Compound  System  Functional  Remark  Axial ¹⁸³W hyperfine coupling b (A∥ = a + 2b) [MHz]
baddeleyite-type hafnium(IV) oxide  (W_Hf–Y_Hf) defect complex, charge 0, spin 1/2, about C1 symmetry, nucleus: W with 7 O at 1.92 to 2.22 Å, part of the defect and with the most spin  PBEsol on HSE06 geometries  transition-metal guests' couplings missed their lab check; the orbital term is left out, and may be large; the isotropic part lacks core polarization  35.3